When monoclinic CaMgC2N4 in P2/m is calculated with r²SCAN, the ρ_calc is 2.387 g/cc, the mean nearest-neighbour distance is 1.496 angstrom, the mean interatomic distance between magnesium and its 6 nearest neighbouring atoms is 2.245 angstrom and the mean interatomic distance between calcium and its 6 nearest neighbouring atoms is 2.419 angstrom.
When hexagonal TaNb2AlB8 in P6/mmm is calculated with PBEsol, the volume per atom is 9.0 A^3/atom.